LDA run on Ca-doped polar orthorhombic Hf0.5Zr0.5O2 (Pca2₁) with Ca on 3.12% of cation sites and charge-compensating vacancies on 1.56% of O sites, clamped to the polar phase's (001) plane at 0% biaxial strain, in its own lowest orientation, one quasi-random Zr16Hf15CaO63 cell (remark: not checked against measurements) finished: theoretical electronic band gap (counting any defect levels) = 3.53 eV
HSE06 on r2SCAN+rVV10 geometries run on Ga,F-codoped monoclinic ZrO2 (P21/c) with Ga on 3.12% of cation sites and F on 1.56% of anion sites, stress-free, one quasi-random Zr31GaO63F cell (remark: not checked against measurements) finished: theoretical electronic band gap (counting any defect levels) = 5.19 eV
GGA-PBEsol run on wurtzite-type Al0.75Sc0.25N substituted with beryllium on 18.8% of the cation sites and compensating nitrogen vacancies on 6.25% of the nitrogen sites, stress-free, one quasi-random Al27Sc12Be9N45 cell (remark: the same calculation in HSE06 missed its lab check) finished: theoretical electronic band gap (counting any defect levels) = 2.00 eV
HSE06 on r2SCAN+rVV10 geometries run on non-polar Pbcn phase of Hf0.5Zr0.5O2 with 6.25% of the cations replaced by Sb and 1.56% of the O sites vacant for charge compensation, stress-free, one quasi-random Hf15Zr15Sb2O63 cell (remark: not checked against measurements) finished: theoretical electronic band gap (counting any defect levels) = 3.13 eV
HSE06 on r2SCAN+rVV10 geometries run on polar orthorhombic (Pca21) ZrO2 with Sr on 3.12% of the cation sites and compensating vacancies on 1.56% of the O sites, (001) film at -2% biaxial strain, one quasi-random Zr31SrO63 cell, lowest unconstrained path found for polarization reversal in 32 formula units finished: theoretical electronic band gap (at the transition state) = 5.23 eV
HSE06 on r2SCAN+rVV10 geometries run on Pca2₁ HfO2 with 6.25% Y on cation sites and compensating vacancies on 1.56% of O sites, dopants filling adjacent cation planes perpendicular to the b axis in turn, stress-free, Hf30Y2O63 cell, uniform polarization reversal with oxygen crossing the cation planes, through Pbcm finished: theoretical electronic band gap (at the transition state) = 4.68 eV
r2SCAN+rVV10 run on (Ga, Nb)-codoped t-Hf0.5Zr0.5O2 (P42/nmc) with dopants on 12.5% and 12.5% of cation sites, respectively, stress-free, one quasi-random Hf12Zr12Ga4Nb4O64 cell (remark: not checked against measurements; the tetragonal cell is distorted, and is tetragonal only on average) finished: theoretical electronic band gap (counting any defect levels) = 3.54 eV
HSE06 on r2SCAN+rVV10 geometries run on IL-type (ilmenite) CdSnO3, stress-free, space group R-3 (remark: not checked against measurements; the ilmenite-type cell's phonons weren't tested) finished: theoretical electronic band gap = 2.87 eV
HSE06 on r2SCAN+rVV10 geometries run on Al0.75Sc0.25N, layered hexagonal, buckling suppressed by constraint, cation-site dopants Zn (8.33%) and Si (8.33%), stress-free, one quasi-random Al28Sc12Si4Zn4N48 cell (remark: this method missed its lab check) finished: theoretical electronic band gap (counting any defect levels) = 2.99 eV
r2SCAN+rVV10 run on 180° DW on (11-20) in wurtzite-type GaN, the armchair inversion boundary, at +2% biaxial strain across the polar axis (remark: not checked against measurements; small changes of the gap are unreliable) finished: theoretical electronic band gap (of a single domain, on the supercell's k-mesh) = 2.12 eV, theoretical electronic band gap (with the walls, on the supercell's k-mesh) = 2.09 eV, VBM shift relative to a single domain = 0.05 eV, conduction band offset relative to a single domain = 0.02 eV
GGA-PBEsol run on tetragonal (P42/nmc) HfO2 with Al on 6.25% of the cation sites and compensating vacancies on 1.56% of the O sites, clamped to the polar phase's (111) plane at -1% biaxial strain, in its own lowest orientation, one quasi-random Hf30Al2O63 cell (remark: not checked against measurements; the tetragonal cell is distorted, and is tetragonal only on average) finished: theoretical electronic band gap (counting any defect levels) = 4.14 eV
HSE06 on r2SCAN+rVV10 geometries run on polar orthorhombic (Pca21) Hf0.5Zr0.5O2 with Y on 6.25% of the cation sites and compensating vacancies on 1.56% of the O sites, (111) film at -3% biaxial strain, one quasi-random Hf15Zr15Y2O63 cell, lowest unconstrained path found for polarization reversal in 32 formula units (remark: the saddle is unconfirmed) finished: theoretical electronic band gap (at the transition state) = 5.50 eV
r2SCAN+rVV10 run on 3-layer stack of WSi2N4 in AbBcBbA BcCaCcB CaAbAaC stacking, sites lettered from the bottom, anions in capitals (remark: not checked against measurements) finished: theoretical electronic band gap = 1.98 eV
HSE06 on r2SCAN+rVV10 geometries run on Ti-substituted Pca2₁ HfO2, 6.25% of cation sites, (111) film at +1% biaxial strain, one quasi-random Hf30Ti2O64 cell, lowest unconstrained path found for polarization reversal in 32 formula units finished: theoretical electronic band gap (at the transition state) = 5.10 eV
r2SCAN+rVV10 run on zinc blende ZnO doped with 66.7% Mg on the cation sites, stress-free, one quasi-random Mg32Zn16O48 cell (remark: the same calculation in HSE06 missed its lab check) finished: theoretical electronic band gap (counting any defect levels) = 2.82 eV
HSE06 on r2SCAN+rVV10 geometries run on polar orthorhombic (Pca21) ZrO2 with La on 12.5% of the cation sites and compensating vacancies on 3.12% of the O sites, with the dopants filling adjacent cation planes in turn, normal to the polar phase's b axis, stress-free, Zr28La4O62 cell, uniform polarization reversal with the polar and spacer layers swapping roles finished: theoretical electronic band gap (at the transition state) = 5.03 eV